{"compound": "xenon", "space_group": "#225", "system": "R-3m symmetry prior to optimization", "method": "rVV10", "total energy with respect to the face-centered cubic phase [meV atom⁻¹]": 0.00}